Calculated properties

RhRuHf2(110) (P4/mmm), 9.1 Å film by vdW-DF3-opt2 => E_surf 2.04 J/m2
IrRh3 (I4/mmm), (100) surface, 3.8 Å film by MS-B86bl (remark: doubtful: it includes the strain energy of another functional's geometry) => E_surf 2.74 J/m2
CrSr2N3(001) (P-1), 18.1 Å film by HSE => E_surf 0.88 J/m2
CuBa2LiP2(11-20) (P-6m2), 6.4 Å film by r2SCAN+D3(BJ) => E_surf 0.94 J/m2
Ga2IrLa5(100) (Pbam), 11.9 Å film by r²SCAN => E_surf 0.74 J/m2
In3Pt2Ca3(10-10) (P-62m), 19.1 Å film by GGA-PBEsol => E_surf 0.98 J/m2
In2TeS4 (I4/m), (100) surface, 3.6 Å film by PET-OMat-S (machine-learned potential) => E_surf 0.31 J/m2
Sn4NiPd2(11-20) (R-3m), 10.5 Å film by GGA-PBEsol => E_surf 1.02 J/m2
Ag2KSbSe4(100) (I-42m), 10.5 Å film by r²SCAN (remark: doubtful: the cells may differ in a second way, such as a distortion that only some of them made, so their differences needn't come from the stated change) => E_surf 0.15 J/m2
NiTi2As(010) (P2_1/m), 5.4 Å film by SG4 (remark: doubtful: it includes the strain energy of another functional's geometry) => E_surf 2.16 J/m2
AlCu7(11-20) (R-3m), 3.9 Å film by PET-OMat-S (machine-learned potential) => E_surf 1.57 J/m2
PbSr4S5(110) (I4/m), 6.7 Å film by HSE => E_surf 0.68 J/m2
Al4MoTi(110) (Imma), 8.2 Å film by GGA-PBEsol => E_surf 1.95 J/m2
AlTaN2(11-20) (P3m1), 6.2 Å film by AM05 (remark: doubtful: it includes the strain energy of another functional's geometry) => E_surf 1.43 J/m2
Cs2MgI4 (I4/mmm), (100) surface, 14.5 Å film by LDA (remark: doubtful: it includes the strain energy of another functional's geometry) => E_surf 0.17 J/m2
SnTi4PN2(11-20) (P-6m2), 4.7 Å film by rev-vdW-DF2 (remark: doubtful: it includes the strain energy of another functional's geometry) => E_surf 1.92 J/m2